Computed values

DFT-r2SCAN run on an extra O atom in amorphous Mo36Si18N46, mean over cells (remark: not checked against measurements; the glass itself settled at a saddle, which makes this unsure; a most stable site has a host atom moved to another place, and a lower one may have been missed; a learned potential made the glass) finished: ΔZPE of the diffusion activation energy = -0.02 eV
DFT-r2SCAN run on wurtzite zinc(II) oxide, silver–aluminum complex (Ag_{Zn}–Al_{Zn}), charge 0, C1 symmetry, local vibrational mode: the highest of 8, mainly a stretch of O-Al (remark: its lab check passed, but had no case like this) finished: harmonic isotopic shift on replacing ¹⁶O with ¹⁸O at a site 1.75 Å from the defect's Al = -25.1 1/cm
HSE06-D3(BJ)//r2SCAN+rVV10 run on OH-terminated α-Al2O3(0001) with a bridging-OH coverage of 15.3 per nm², reaction O-H* + Cu(dmap)2 → O-Cu(dmap)* + Hdmap (first ligand exchange; dmap = 1-dimethylamino-2-propoxo), 1.37 nm² cell (remark: r2SCAN+rVV10 missed its lab check on barriers; a higher saddle may lie on the way) finished: E_a from the adsorbed state = 1.06 eV, TS energy vs. separated reactants = -0.81 eV, activation energy of the reverse reaction starting from the adsorbed products = 0.09 eV, E_a,overall incl. desorption (largest energy increase from any state to a later one) = 1.77 eV
r2SCAN ΔSCF on r2SCAN+rVV10 geometries run on β-phase Ga2O3 (010) facet with a hydroxyl layer of 5.8 terminally bound and 5.8 bridge-bonded OH per nm², C atom (in C5H7O2; bonded to 3 H and C; 2.8 Å above the adsorbate-free surface's top heavy atom) of reacted acetylacetone (enol) (split into C5H7O2 (on Ga) and H (on O)), coverage 0.73 per nm² (remark: not checked against measurements; other products may be lower) finished: ΔBE(C 1s) vs. C bonded to 3 H and C in Hacac(g) (heavy neighbor at 1.49 Å) = -0.57 eV, initial-state part of the C 1s shift (relative to C bonded to 3 H and C in gaseous Hacac, 1.49 Å from its heavy neighbour) = 0.37 eV, final-state (screening) part of the C 1s shift (relative to C bonded to 3 H and C in gaseous Hacac, 1.49 Å from its heavy neighbour) = -0.94 eV
PBEsol at r2SCAN's lattice run on hafnon (hafnium orthosilicate), fluorine–vacancy complex (F_{O}–Va_{Hf}), charge -1, C1 symmetry finished: d(F–Si) at the defect = 1.625 Å, oxygen–oxygen bond distance in the defect centre = 1.475 Å
DFT-HSE06 run on Ga3AlP4 (P-43m), C on Al's site, an ordered alloy (remark: this method missed its lab check) finished: (+/−) CTL above the VBM = 1.56 eV, (+/−) CTL below the CBM = 0.73 eV
DFT-r2SCAN run on A-type lanthanum(III) oxide, yttrium–oxygen complex (Y_{La}–O_{i}), charge -2, at a 4-fold site of O, C1 symmetry, local vibrational mode: the only one, mostly of atoms other than the defect's O (remark: its lab check passed, but had no case like this; the structure may be metastable in r2SCAN) finished: ω_harm = 585 1/cm, ¹⁸O-labelled mode wavenumber in the harmonic approximation (label replacing the ¹⁶O of the defect) = 584 1/cm, harmonic LVM frequency (¹⁸O instead of ¹⁶O on one atom 2.72 Å away from the defect oxygen) = 571 1/cm
HISS + one-dimensional multiphonon theory with HSE06 coupling run on monoclinic hafnium dioxide (No. 14), carbon–tin complex (C_{O}–Sn_{Hf}), on the O site with 3 Hf neighbours at a mean 2.08 Å, net spin 1 μB at charge +3 and 0 μB at charge +2 (remark: it has rearranged away from the named sites; one charge is never the lowest (negative U); other routes probably dominate; such values missed their lab check badly, and real capture can be far faster) finished: direct MPE electron capture cross section at 300 K (initial charge +3) = 4.6e-23 cm²
BEEF-vdW on rescaled rev-vdW-DF2 geometries run on single Zr-for-Al substitution 2.1 Å under the mixed Al–Ru termination of RuAl(110) (remark: the same calculation in rev-vdW-DF2 missed its lab check on pure metals) finished: energy to replace one aluminum atom with zirconium using the elemental solids as reservoirs = -0.12 eV, E_seg (vs. equivalent site 4.2 Å deep, negative when this site is preferred) = -0.10 eV
ωB97M-V/SMD//B3LYP-D4 with no outer waters run on aqueous [Ru(C3H2O4)(OH)(H2O)4]⁻, octahedral, singlet, ligand bound by 1 carboxyl O; ligand, in any protonation state: malonate finished: Ru-O(carboxyl) bond order (Wiberg) = 0.35, WBI(Ru–OH) = 0.43, minimum ruthenium–water Wiberg bond index = 0.24, Ru–H₂O Wiberg bond order (highest value) = 0.30
rev-vdW-DF2 run on the reaction Mo((CH3)3CN)2Cl2* → Mo(CH3C(CH2)(CH3)N)((CH3)3CN)Cl2* + H* on Mo(110) precovered with 11.4 Si per nm², 1.75 nm² cell (remark: this method missed its lab check on clean surfaces' barriers; the surface itself rearranges; the clean surface was searched harder than the layer) finished: ΔE_TS relative to the clean surface (gas-phase reference for both) = 4.07 eV
DFT-HSE06 run on monoclinic zirconium oxide (No. 14), carbon–magnesium complex (C_{O}–Mg_{Zr}), charge 0, spin 1, on the O site with 3 Zr at a mean 2.09 Å, about C1 symmetry, nucleus: Zr with 6 O at 2.04 to 2.32 Å and 1 C at 2.52 Å, 2.52 Å from the atom with the most spin (remark: the isotropic part lacks core polarization) finished: axial hyperfine parameter b of ⁹¹Zr (defined by A∥ = a + 2b) = -5.10 MHz
r2SCAN + T-matrix and Boltzmann transport run on ZnInGaO4 (R3m), Sr on Ga's site, ordered model, charge -1, no free-carrier scattering, 1e20 defects/cm³, 300 K, relaxation-time approximation (remark: this method missed its lab check on dopants that give free carriers; the defect's scattering is probably a little low; the real, disordered material conducts heat much less well) finished: frequency below which phonons carry 50% of the heat = 1.3 THz, phonon MFP at 50% thermal conductivity accumulation = 230 nm
RPBE on rescaled r2SCAN geometries run on single O atom inserted into amorphous Ni50Zr50, in one cell, at the highest saddle of the easiest endless path, with nearby atoms Ni 1.92, Zr 2.06, Zr 2.10, Zr 2.17 Å away, without zero-point energy (remark: not checked against measurements; for H in metallic glasses such barriers are mostly above the measured ones; a learned potential made the glass) finished: permeation activation energy (per atom, referenced to gas-phase triplet O2) = -2.94 eV
DFT-r2SCAN run on amorphous indium gallium zinc oxide with an atomic ratio of In:Ga:Zn = 3:1:2, O atom (bonded to 3 Zn; to 1 Ga and 3 Zn without the defect; 3.31 Å from the defect) at interstitial H (charge -1; as a hydroxyl; nearest metals Ga at 2.3 Å, Zn at 2.6 Å, In at 2.7 Å, Ga at 2.8 Å and In at 2.8 Å) (remark: such values missed their lab check; a learned potential made the glass; it may ionize in a larger cell; metals trap two of the electrons, and in HSE06 such forms are almost never as stable as charge +1) finished: nuclear quadrupole coupling constant C_Q of ¹⁷O = -3.22 MHz, EFG asymmetry parameter η = 0.79
RPBE//r2SCAN+rVV10 run on α-cristobalite SiO2(101) slab with 4.9 single Si–OH groups per square nanometer of surface, reaction O-AlMeCl* + NH3 → O-AlMe(NH2)* + HCl (co-reactant's ligand exchange; following O-H* + AlMe2Cl → O-AlMeCl* + CH4; the grafted Al is bonded to one O and one OH of the surface), 1.63 nm² cell (remark: not checked against measurements) finished: ΔE from infinitely separated reactants to infinitely separated products for the best of the sites tested = 0.78 eV
HISS run on 4H-silicon carbide (No. 186), arsenic–phosphorus complex (As_{Si}–P_{C}), on the hexagonal site of C and the quasi-cubic site of Si, net spin 0 μB at charge +2 and 1 μB at charge +1, in a metastable form at charge +2 (remark: the same atoms are lower as another defect; one charge is never the lowest (negative U); the pair isn't bound at some charges; from an extrapolated curve; such barriers missed their lab check, and real ones can be far lower) finished: classical barrier to electron trapping by the defect in charge state +2, from configuration-coordinate curves = 0.05 eV, Marcus barrier for electron capture in charge state +2 = 0.00 eV, hole capture barrier from Marcus theory (initial charge state +1) = 1.96 eV
r2SCAN+rVV10 run on antipolar o-ZrO2 (Pbca) doped with 6.25 cat.% Y and with Cl on 3.12% of the anion sites, stress-free, one quasi-random Zr30Y2O62Cl2 cell finished: effective coordination number around Y = 6.6, average first-shell bond length of Y = 2.283 Å, effective coordination number around Zr = 6.7, average first-shell bond length of Zr = 2.154 Å, effective coordination number around O = 3.4, average first-shell bond length of O = 2.156 Å
HSE06 ΔSCF on r2SCAN geometries run on amorphous indium gallium zinc oxide with an atomic ratio of In:Ga:Zn = 2:1:2, Ga atom (with a share of the trapped electrons; neighbours O at 1.86, 1.86 and 1.88 Å; nearest metal Ga at 2.39 Å; 2.31 Å from the defect) at interstitial H (charge -1; as a hydroxyl; nearest metals Ga at 2.3 Å, Ga at 2.5 Å, Ga at 2.6 Å, Zn at 2.6 Å and In at 2.6 Å) (remark: not checked against measurements; a learned potential made the glass; metals trap two of the electrons, and in HSE06 such forms are almost never as stable as charge +1; includes a lasting rearrangement of the glass; without the cell's charged background, about 0.2 eV higher per unit of positive charge) finished: Ga 2p BE shift vs. mean Ga BE of the defect-free film = -0.40 eV
DFT-HSE06 run on wurtzite aluminum nitride (No. 186), osmium substitutional on aluminum (Os_{Al}), charge 0, spin 1/2, about Cs symmetry, nucleus: N with 3 Al at 1.86 to 1.88 Å and 1 Os at 2.00 Å, 2.0 Å from the atom with the most spin finished: local p-channel spin population (PAW-sphere projection) = 0.015 electrons
RPBE on r2SCAN geometries run on W-for-Zr substitution in amorphous Cu50Zr50, mean over sites (remark: not checked against measurements; a learned potential made the glass; only 1 site gave a value) finished: energy of substitution with W and Zr chemical potentials taken from the bulk elements = 1.33 eV
rev-vdW-DF2 run on Ni(CH2CHCH2)Cp adsorbed on Si-terminated NiSi2(111) precovered with 5.2 CH3 per nm², 1.15 nm² cell finished: q_ads (Bader) = -0.70 e, work function change upon adsorption, ΔΦ = -0.37 eV, largest harmonic frequency of the adsorbed species = 3174 1/cm
transition-state theory with Eckart tunneling on PW6B95-D3(BJ)//ωB97X-D3(BJ) run on gas-phase protolysis Ir(CH2CHCHCH2)Cp + HCOOH → Ir(CH2CHCHCH2)(HCOO) + CpH (remark: the same calculation in ωB97M-V missed its lab check on rates) finished: base-10 logarithm of the limiting high-pressure rate constant k_∞ in cm³ molecule⁻¹ s⁻¹ at 100 °C = -34.5, base-10 logarithm of the limiting high-pressure rate constant k_∞ in cm³ molecule⁻¹ s⁻¹ at 200 °C = -30.4, base-10 logarithm of the limiting high-pressure rate constant k_∞ in cm³ molecule⁻¹ s⁻¹ at 300 °C = -27.6, base-10 logarithm of the limiting high-pressure rate constant k_∞ in cm³ molecule⁻¹ s⁻¹ at 400 °C = -25.6
r2SCAN on r2SCAN+rVV10 geometries run on clean GaAs(110), Cl atom (in Cl3Ti; bonded to Ti; one of 3 alike) of the adsorbed product of the step TiCl4 → TiCl3* + Cl*, coverage 0.74 per nm² (remark: the product may have lower forms; less sure, as electrons probably drifted into a level that the hole pulls down) finished: atoms-in-molecules (AIM) charge on Cl with the core vacancy present and its charge counted = 0.04 e, Bader electrons gained by the adsorbate upon core-hole creation (overestimates the charge transfer) = 0.36
harmonic transition-state theory on RPBE//rev-vdW-DF2 run on surface reaction Ta(CH3O)4(NH)* → Ta(CH3O)4* + NH* on the N termination of ε-phase TaN(10-11) finished: log10 of the forward rate constant in s⁻¹ at 200 °C = 11.3, log10 of the forward rate constant in s⁻¹ at 300 °C = 11.7, log10 of the forward rate constant in s⁻¹ at 400 °C = 12.0, log₁₀(k_−1/s⁻¹), reverse step, per site with θ = 1 for each reacting adsorbate, T = 300 °C = 0.8
rev-vdW-DF2 run on Ir(hfac)(CO)2 adsorbed on Ir(111) precovered with 23.0 B per nm², 1.61 nm² cell, hfac: hexafluoroacetylacetonate (remark: the surface itself rearranges; the layer rearranges into a higher form than its reference, and a lower one may exist; the layer has a lower arrangement that the search missed; the search may have missed a lower arrangement of the layer) finished: minimum adsorbate–surface Ir–B distance = 2.12 Å, minimum adsorbate–surface O–B distance = 1.38 Å, minimum adsorbate–surface C–B distance = 1.59 Å, longest iridium-carbon bond length in the adsorbate = 2.23 Å, longest carbon-oxygen bond length in the adsorbate = 1.45 Å, intra-adsorbate Ir–O bond length = 2.13 Å
HSE06 on r2SCAN geometries run on amorphous Ga-Zn oxide (Ga:Zn = 1:2), Ga atom (neighbours O at 1.83, 1.84, 1.89 and 1.91 Å; nearest metal Zn at 3.09 Å; 4.34 Å from the defect) at an O vacancy with one H 2.1 Å away (charge 0; as H on metal; the missing O was bonded to 1 Ga and 3 Zn; the metals nearest to the vacant site are Ga at 1.7 Å, Zn at 2.1 Å, Zn at 2.4 Å, Zn at 2.4 Å and Zn at 3.3 Å) (remark: a learned potential made the glass; it may ionize in a larger cell; this form is never the stable one in HSE06) finished: s-projected atomic spin population (PAW sphere) = 0.006 electrons, l = 1 projected spin population in the atom's PAW augmentation sphere = 0.004 electrons, net spin of d character in the atom's projector augmented-wave sphere = 0.001 electrons
harmonic transition-state theory on optB88-vdW//rev-vdW-DF2 run on the reaction Ru(C6H6)(chd)* + O* → Ru(cyclo[CH2CHCHCHCHCH])(C6H6)* + OH* on Ru(10-11), chd: 1,3-cyclohexadiene (remark: the same calculation in rev-vdW-DF2 missed its lab check on barriers) finished: log10 of the forward rate constant in site⁻¹ s⁻¹ at 200 °C and unit coverages = -7.6, log10 of the forward rate constant in site⁻¹ s⁻¹ at 300 °C and unit coverages = -3.8, log10 of the forward rate constant in site⁻¹ s⁻¹ at 400 °C and unit coverages = -1.2
HSE06 on r2SCAN geometries run on silicon (No. 227), interstitial Na in the core of the full 60° dislocation, Burgers vector 1/2⟨110⟩, line along ⟨110⟩, glide plane (111), core structure: glide set, with a 5/7 ring and its core atoms paired along the line, one defect per 15.4 Å of line (remark: the same calculation in r2SCAN missed its lab check) finished: defect–dislocation binding energy for q = +1, positive for attraction = 1.92 eV
DD-PBE0 on HSE06 geometries run on wurtzite gallium(III) nitride (No. 186), platinum interstitial (Pt_{i}), charge +3, spin 1/2, about C1 symmetry, nucleus: Pt with 6 N at 2.05 to 2.40 Å and 4 Ga at 2.40 to 2.71 Å, part of the defect and with the most spin (remark: transition-metal guests' couplings missed their lab check; this charge is never the stable one; the orbital term is left out, and may be large) finished: b(¹⁹⁵Pt) (A_∥ = a_iso + 2b) = 165 MHz
DFT-r2SCAN run on C replacing O, plus added H, near the interface of an amorphous SiO2 layer on amorphous InGaZnO4, 2.5 Å into the amorphous InGaZnO4 from interface 2 (remark: one site in one model; the passivant doesn't stay bonded at the defect; this method missed its lab check) finished: oxygen-hydrogen bond length, charge state +7 = 1.021 Å, ω_e of the O-H stretch, charge state +7 = 2652 1/cm, harmonic O-D bond-stretching wavenumber, charge state q = +7 = 1931 1/cm, anharmonic O–D stretching-mode wavenumber (q = +7) = 1606 1/cm
one-shot HSE06 on r2SCAN+rVV10 orbitals and geometries run on substrate-free ZrO2 film 6 cation layers thick, cut parallel to the (-111) plane of the monoclinic P21/c crystal, bare, doped with 1 Sn for Zr per 44 Å² cell, dopants in the outermost cation layer (remark: not checked against measurements) finished: solution energy (taking up rutile SnO2 and giving off monoclinic ZrO2) = 0.300 eV per Sn